Within PBEsol, tetragonal MgZn4O5 (I4/mmm, tetragonal) is found to have an E_form of -1.64 eV atom⁻¹. Sb_Pt in trigonal VPtS4 (P-3m1, trigonal) (1 of 4 replaced) was studied in PBEsol, where its electronic density of states near the Fermi level (within about 0.4 eV) equals 0.554 states/eV per atom, its DOS spin polarization near EF equals 56.51 %, its cell spin magnetic moment equals 4.913 μB and its maximum local spin moment equals 1.203 μB. Within PBEsol, a (010)-oriented film of Cd2SnO4 (cadmium stannate) (thickness ≈ 10 Å) is found to have an E_vac − E_CBM of 5.27 eV. Within rev-vdW-DF2, the (11-20) surface of delta-WN (P-6m2) (4.3 Å film) is found to have an electronic density of states near the Fermi level (within about 0.2 eV) of 0.647 states/eV per atom.